Formula & Symmetry & System & Theory & Remark & Result \\
\hline
a-Al$_2$O$_3$ on monolayer MoS$_2$ & - & Mo atom (bonded to 5 S at 2.37 to 2.39 Å; 2.4 Å from the defect's centre; 2.9 Å into the monolayer MoS2 from the other interface) at an S vacancy (charge -2; spin moment 2 μB; 1.6 Å into the monolayer MoS2 from the interface) in a stack & PBEsol ΔSCF on HSE06+D3(BJ) geometries & atoms' shifts narrowly missed their lab check; one small model of the interface & initial-state part of the Mo 3d shift (relative to the mean line inside the monolayer MoS2 without the defect) -1.45 eV; final-state (screening) part of the Mo 3d shift (relative to the mean line inside the monolayer MoS2 without the defect) -0.07 eV \\
dissociation of adsorbed NH into adsorbed H and N on Pt(111) & - & - & optB88-vdW//rev-vdW-DF2 & not checked against measurements & ΔE$_{rxn}$ (species adsorbed separately) 0.41 eV \\
reaction TiCpCl3* → TiCpCl2* + Cl* on Si-terminated C54-TiSi2(111) precovered with 3.7 N(CH3)2 per nm² & - & 1.36 nm² cell & RPBE//rev-vdW-DF2 & the layer rearranges into a higher form than its reference, and a lower one may exist; it binds differently on the clean surface & transition-state energy relative to that on the clean surface, both referenced to the gas phase 0.13 eV \\
cyclo-CH$_2$CH$_2$CH$_2$CH$_2$CH$_2$CH$_2$ adsorbed on Ir(100) & - & - & detailed balance with unit sticking on optB88-vdW//rev-vdW-DF2 & the same calculation in rev-vdW-DF2 missed its lab check on binding energies & log10(k$_{des}$/s⁻¹) at 200 °C 6.5; log10(k$_{des}$/s⁻¹) at 300 °C 8.1; log10(k$_{des}$/s⁻¹) at 400 °C 9.1 \\
excess Ir atom in non-crystalline ZrO$_2$ & - & charge -1, Fermi level at mid-gap, mean over cells' lowest sites & r²SCAN & not checked against measurements; a learned potential made the glass & formation energy in the Ir-rich limit (bulk Ir reference) 3.76 eV; solution energy relative to a free Ir atom -3.34 eV \\
HfSiO4 & I41/amd & La on Hf's site next to a vacancy of O, charge 0, spin 1/2, about Cs symmetry, nucleus: Hf with 7 O at 2.04 to 2.25 Å, 3.16 Å from the atom with the most spin & PBEsol on HSE06 geometries & this charge is never the stable one; the isotropic part lacks core polarization & ¹⁷⁷Hf isotropic hyperfine parameter a$_{iso}$ -0.41 MHz; ¹⁷⁷Hf anisotropic hyperfine parameter b (A∥ = a + 2b) 2.48 MHz \\
Al1 Ir1 & Pm$\bar{3}$m & vacancy-mediated Si diffusion, on Ir's site, paired with a vacancy of Ir & r²SCAN & not checked against measurements; the ideal crystal is unstable in this method & solute–vacancy binding energy (positive = attractive) 0.14 eV \\
reaction MoCp2Cl2* → MoCpCl2* + (Cp)* on Mo(110) precovered with 3.4 C2H5 per nm² & - & 1.75 nm² cell & rev-vdW-DF2 & this method missed its lab check on clean surfaces' barriers; the clean surface's value is doubtful; the clean surface was searched harder than the layer; only an estimate, as no saddle converged & transition-state energy relative to that on the clean surface, both referenced to the gas phase 1.69 eV \\
monoclinic zirconia & P2$_1$/c & Au replacing Zr, net spin 1 μB at charge 0 and 0 μB at charge -1 & DD-r2SCAN & one charge is never the lowest (negative U); such values missed their lab check & relaxation energy in charge state 0, from the equilibrium geometry of charge state -1 1.32 eV; S$_{HR}$ in charge state 0, from the geometry of charge state -1 33; effective mode energy in charge state 0, one-dimensional 0/-1 configuration coordinate 35 meV; relaxation energy in charge state -1, from the equilibrium geometry of charge state 0 1.49 eV; S$_{HR}$ in charge state -1, from the geometry of charge state 0 35; effective mode energy in charge state -1, one-dimensional 0/-1 configuration coordinate 38 meV \\
the reaction Cu(CF2C(O)CHC(CF3)O)* → Cu* + CF2C(O)CHC(CF3)O* on Al/Cu-terminated η2-CuAl(001) (axes b < c < a) & - & - & RPBE//rev-vdW-DF2 & DFT didn't follow the whole path & forward activation barrier from the adsorbed reactant 0.36 eV \\
amorphous In-Ga mixed oxide with a molar In-to-Ga ratio of 1:2 & - & O atom (bonded to 2 Ga; 3.90 Å from the defect) at an O vacancy (charge +2; the missing O was bonded to 1 In and 2 Ga; nearest metals Ga at 2.0 Å, Ga at 2.1 Å, In at 2.2 Å, Ga at 3.3 Å and Ga at 3.5 Å) & HSE06 on r2SCAN geometries & such values missed their lab check; a learned potential made the glass & C_Q (e²qQ/h) of ¹⁷O 4.71 MHz \\
gallium phosphide & - & P vacancy defect neighboring Si replacing Ga, charge +1, spin 1/2, about Cs symmetry, nucleus: P with 4 Ga at 2.35 to 2.38 Å, 5.89 Å from the atom with the most spin, mean of 2 alike & HSE06 & this charge is never the stable one; the isotropic part lacks core polarization & ³¹P A-tensor principal component of least magnitude 66.2 MHz; median-magnitude eigenvalue of A(³¹P) 67.9 MHz; largest-magnitude principal value of the ³¹P hyperfine tensor 110 MHz \\
the reaction Sc(MeCp)* → Sc* + (MeCp)* on Sc/Si-terminated ScSi(010) (axes c < a < b) & - & - & harmonic transition-state theory on r2SCAN+rVV10//rev-vdW-DF2 & the same calculation in rev-vdW-DF2 missed its lab check on barriers; the saddle has no imaginary mode on a rigid slab; DFT didn't follow the whole path & log10 k$_{fwd}$ (s⁻¹) at 200 °C -1.4; log10 k$_{fwd}$ (s⁻¹) at 300 °C 0.9; log10 k$_{fwd}$ (s⁻¹) at 400 °C 2.5; base-10 logarithm of the per-site reverse rate constant in s⁻¹ at 300 °C and unit coverages 9.0 \\
layered Ruddlesden-Popper perovskite Ba$_4$Ti$_3$O$_{10}$ & - & stress-free, space group Fmm2, the ideal Ruddlesden-Popper cell's axes a ≤ b & PBEsol on r2SCAN+rVV10 geometries & not checked against measurements & average Born effective charge of O along the a axis -2.95 e; average Born effective charge of O along the b axis -2.95 e; mean Born effective charge Z*$_{cc}$ of O -2.90 e \\
zirconium & P6$_3$/mmc & diffusion of interstitial B, in the fastest direction, within the (001) plane, under 1 bar each of B2H6 and H2, as if the solution stayed dilute and no compound formed & r2SCAN+rVV10 + harmonic transition-state theory on rescaled r2SCAN geometries and vibrations & the same calculation in r2SCAN missed its lab check on diffusivities; beyond the dilute limit, so only a formal value & base-10 logarithm of the permeability in atoms per meter per second at 100 °C 18.2; base-10 logarithm of the permeability in atoms per meter per second at 400 °C 22.7; base-10 logarithm of the permeability in atoms per meter per second at 800 °C 24.9 \\
uncovered (100) face of copper & - & Cl atom (bonded to B, and to Cu of the surface; one of 2 alike) of intact adsorbed BCl3, coverage 0.99 per nm² & r2SCAN on r2SCAN+rVV10 geometries & - & Q$_{Bader}$ of Cl (ground state) -0.67 e; QTAIM charge of Cl in the presence of the core hole, including the hole's charge -0.06 e; number of electrons gained by the adsorbate on core-hole formation from Bader analysis, which overestimates the charge transfer 0.58 \\
amorphous Ga-Zn mixed oxide with a molar Ga-to-Zn ratio of 5:1 & - & Ga atom (neighbours O at 1.83, 1.84 and 1.91 Å; H at 1.55 Å; nearest metal Ga at 2.98 Å; 1.55 Å from the defect) at interstitial H (charge -1; as H on metal; nearest metals Ga at 1.6 Å, Zn at 2.2 Å, Zn at 2.8 Å, Ga at 2.9 Å and Ga at 3.0 Å) & HSE06 on r2SCAN geometries & such values missed their lab check; a learned potential made the glass; usually not the lowest form at this charge & ⁷¹Ga QCC (C_Q) -19.4 MHz; EFG asymmetry parameter η 0.79 \\
a-SiO$_2$ terminated by OH at an areal density of 4.1 nm⁻² & - & band of the Si-O stretch of O bonded to Hf and Si (the lower in wavenumber of 2 such; one mode per cell) at the reacting site after the step O-H* + O-Hf(OH)3* → (O)2Hf(OH)2* + H2O (earlier: HfCl4 binds at O-H and loses Cl as HCl, then H2O replaces the grafted group's Cl with OH, releasing HCl (three times)), 1.5 nm² cell & r2SCAN+rVV10 & not checked against measurements; one small patch, and a learned potential made the glass; the product may have lower forms & IR band intensity per simulation cell (electric field along the surface normal) 12 km/mol \\
gallium nitride & - & Ca replacing Ga, charge 0, spin 1/2, about Cs symmetry, nucleus: Ga with 4 N at 1.93 to 1.96 Å, 1.96 Å from the atom with the most spin, mean of 2 alike & r2SCAN on HSE06 geometries & - & ⁶⁹Ga quadrupolar coupling constant C$_Q$ 17.7 MHz; ∫(ρ↑ − ρ↓) dV over the atom's Voronoi cell -0.008 electrons \\
Ti (hcp) bicrystal with a (10$\bar{1}$6) symmetric tilt boundary, rotation axis [1$\bar{2}$10] & - & - & RPBE & the same calculation in r2SCAN missed its lab check & E$_{GB}$ 0.784 J/m² \\
polar orthorhombic (Pca21) ZrO2 with Y on 6.25% of the cation sites and V on 6.25% of the cation sites & - & stress-free, one quasi-random Zr28Y2V2O64 cell, single domain, axis 1 the long one and 3 along the polarization as counted from fluorite & HSE06 & not checked against measurements; the polar phase is strongly distorted; uncertain, as one strain is very soft; functionals disagree widely & piezoelectric strain constant d$_{33}$ 3.4 pm/V \\
HfO2 & Pca21 & W on Hf's site, net spin 1 μB at charge -3 and 0 μB at charge -4 & r²SCAN & such barriers missed their lab check, and real ones can be far lower & classical barrier to electron trapping by the defect in charge state -3, from configuration-coordinate curves 0.17 eV; E$_b$ (Marcus), electron capture, q = -3 0.11 eV \\
interstitial Fe impurity in hydrogenated silicon nitride dielectric (amorphous SiN:H, [H] = 20 at.%) & - & charge +2, mean over cells' lowest sites & r²SCAN & this method missed its lab check; the glass is a bond-switching model; the guest binds to a flaw of the glass in some cells & distance from Fe to its nearest neighbor 1.91 Å \\
N3≡Ga• + NH$_2$ near the polar-face SiO$_2$/Al$_{0.25}$Ga$_{0.75}$N interface & - & 0.6 Å into the Al0.25Ga0.75N from interface 1, the metal face, (0001), of Al0.25Ga0.75N against SiO2 & HISS & one site in one model; a lower structure may be missing; the passivant also bonds to other atoms; its depth differs with its charge; the same calculation in HSE06 missed its lab check & (+2/0) charge transition level above the VBM of Al$_{0.25}$Ga$_{0.75}$N 1.00 eV \\
zirconium diboride & P6/mmm & oxygen trapped by the boron vacancy, O next to 1 B & r²SCAN & - & shortest oxygen-boron distance 1.40 Å; distance from O to the nearest ideal B lattice site (vacant) 0.74 Å \\
Hf-O bond breaking by H$_3$PO$_4$(aq) in HfO$_2$ modeled as a Hf(OH)F$_2$-OHf(OH)$_3$ cluster & - & 3 further explicit waters, etchant at 1 mol/L, a path on which the metal first binds the new group & ωB97M-V/SMD//B3LYP-D4 & this method missed its lab check; includes the metal's uptake of water; the metal may hold too few waters; forms with a further bridge, which can be much lower, were left out & ΔG(separated reactants → reactant complex) at 25 °C -117.9 kJ/mol; ΔG‡(TS1) vs. separated reactants (Hf–O formation, 25 °C) -101.4 kJ/mol; Gibbs free energy of the first intermediate (bond intact, new non-water ligand on the metal) relative to the separated reactants at 25 °C -165.2 kJ/mol; G(INT2) − G(separated reactants) at 25 °C (bond intact, new non-aqua ligand on the metal) -115.8 kJ/mol; product-complex free energy at 25 °C, referenced to the free reactants -142.8 kJ/mol \\
aluminum nitride & - & Re replacing Al, net spin 5 μB at charge -1 and 4 μB at charge -2, in a metastable form at charge -2 & r²SCAN & the carrier changes its orbital on the way; such barriers missed their lab check, and real ones can be far lower & classical barrier to electron trapping by the defect in charge state -1, from configuration-coordinate curves 0.05 eV; E$_b$ (Marcus), electron capture, q = -1 0.05 eV \\
amorphous 4:1:1 indium-gallium-zinc oxide & - & O atom (bonded to 1 In, 1 Ga and 1 Zn; 3.87 Å from the defect) at interstitial H (charge -1; as a hydroxyl; nearest metals In at 2.4 Å, Ga at 2.5 Å, In at 2.5 Å, In at 2.6 Å and Zn at 2.7 Å) & r²SCAN & not checked against measurements; a learned potential made the glass; it may ionize in a larger cell; metals trap two of the electrons, and in HSE06 such forms are almost never as stable as charge +1; includes a lasting rearrangement of the glass; without the cell's charged background, about 0.2 eV higher per unit of positive charge; with the core hole its sign may differ & O 1s binding energy shift without final-state effects, relative to the O average in the defect-free film -0.11 eV; defect-induced initial-state shift in the O 1s binding energy of the same atom -0.03 eV \\
interstitial O atom in the vicinity of the a-HfO$_2$/a-In$_2$O$_3$ interface & - & 1.0 Å into the amorphous In2O3 from interface 1, bonded to 1 Hf + 2 In at charge +2, bonded to 2 Hf + 2 In at charge -2 & HSE06 & one site in one model; the defect moves or rebonds away from this site; its depth differs with its charge; this method missed its lab check & isotropic 17O hyperfine parameter at the most spin-polarized atom in charge state -1 -29.8 MHz \\
ZnTe (F-43m) with P replacing 3.12% of the Te atoms (5.6×10²⁰ cm⁻³) & - & periodic array of neutral dopants, at the undoped r2SCAN+rVV10 lattice, no spin-orbit coupling & r²SCAN & the same calculation in HSE06 missed its lab check & Burstein–Moss shift ΔE$_{BM}$ (undoped host, rigid bands, same hole concentration) 0.290 eV; optical effective mass of the undoped host at the same hole concentration in the rigid-band approximation 0.522 m_e; bare plasma energy for the same number of holes in the rigid bands of the undoped host 1.21 eV \\
amorphous 2:1:3 indium-gallium-zinc oxide & - & Zn atom (bonded to 4 O; 3.74 Å from the defect) at interstitial H (charge +1; as a hydroxyl; nearest metals Zn at 2.2 Å, Zn at 2.4 Å, Zn at 2.4 Å, Zn at 2.5 Å and Zn at 3.2 Å) & r²SCAN & not checked against measurements; a learned potential made the glass; includes a lasting rearrangement of the glass; without the cell's charged background, about 0.2 eV higher per unit of positive charge; with the core hole its sign may differ & Zn 1s binding energy shift without final-state effects, relative to the Zn average in the defect-free film -0.40 eV; defect-induced initial-state shift in the Zn 1s binding energy of the same atom 0.04 eV \\
second transition state in the aqueous cleavage of the Si-O bond of Si(CH2OH)(OH)2-OSiH3 (a cluster model of a low-k film or a silane's monolayer) by OH⁻ & - & 3 further explicit waters, etchant at 1 mol/L, associative path; at this point: Si-O breaks & ωB97M-V/SMD//B3LYP-D4 & - & Si-O Wiberg bond order (bond to the leaving group) 0.19; intrinsic atomic orbital (IAO) charge on the Si center 1.78 e; IAO partial charge of the leaving oxygen atom -1.04 e \\